{"compound": "MnO(SO4)", "space_group": "#15", "method": "r²SCAN+rVV10", "theoretical density [g cm⁻³]": 3.65, "cohesive energy [eV atom⁻¹]": 4.55}
{"compound": "Zr3AlN", "space_group": "Cmcm", "method": "r²SCAN+rVV10", "theoretical density [g cm⁻³]": 6.01, "decomposition energy ΔEd (compound minus competing phases) [meV per atom]": -44, "cohesive energy [eV atom⁻¹]": 6.42, "density of states at the Fermi level [per eV per atom]": 0.51}
{"compound": "LiNbO3-type lead nickelate", "method": "r²SCAN+U", "theoretical density [g cm⁻³]": 8.81, "decomposition energy ΔEd (compound minus competing phases) [meV per atom]": -19}
{"compound": "SrSn3", "space_group": "#166", "method": "r2SCAN", "theoretical density [g cm⁻³]": 6.20, "decomposition energy ΔEd (compound minus competing phases) [meV per atom]": 54, "cohesive energy [eV atom⁻¹]": 3.28, "density of states at the Fermi level [per eV per atom]": 0.41}
{"compound": "Li2BC3", "space_group": "Fmmm", "method": "PBE", "theoretical density [g cm⁻³]": 2.34, "decomposition energy ΔEd (compound minus competing phases) [meV per atom]": 23, "cohesive energy [eV atom⁻¹]": 5.68, "density of states at the Fermi level [per eV per atom]": 0.10}
{"compound": "K2HgI4", "space_group": "P21", "method": "r²SCAN+rVV10", "theoretical density [g cm⁻³]": 4.51, "decomposition energy ΔEd (compound minus competing phases) [meV per atom]": -4, "cohesive energy [eV atom⁻¹]": 2.31, "observed": "K2HgI4 (phase not stated): density 4.29 g/cm³ (298 K)"}
{"compound": "CsTlBr3", "space_group": "Fm-3m", "method": "r²SCAN+rVV10", "theoretical density [g cm⁻³]": 4.97, "decomposition energy ΔEd (compound minus competing phases) [meV per atom]": 23, "cohesive energy [eV atom⁻¹]": 2.79}
{"compound": "TlFeI3", "space_group": "#62", "method": "r²SCAN+U", "theoretical density [g cm⁻³]": 6.05, "decomposition energy ΔEd (compound minus competing phases) [meV per atom]": -10}
{"compound": "Tl2Cu3Pd2PtO8", "space_group": "#15", "method": "r²SCAN+rVV10", "theoretical density [g cm⁻³]": 8.98, "decomposition energy ΔEd (compound minus competing phases) [meV per atom]": 35, "cohesive energy [eV atom⁻¹]": 4.18}
{"compound": "NaBi3O6", "space_group": "#12", "method": "rev-vdW-DF2", "theoretical density [g cm⁻³]": 6.75, "decomposition energy ΔEd (compound minus competing phases) [meV per atom]": 167}
{"compound": "La2O(CN2)2", "space_group": "C2/c", "method": "r2SCAN", "theoretical density [g cm⁻³]": 4.94, "decomposition energy ΔEd (compound minus competing phases) [meV per atom]": 53, "cohesive energy [eV atom⁻¹]": 6.43}
{"compound": "MgAuF7", "space_group": "#74", "method": "r2SCAN", "theoretical density [g cm⁻³]": 4.45, "decomposition energy ΔEd (compound minus competing phases) [meV per atom]": -34, "cohesive energy [eV atom⁻¹]": 3.19}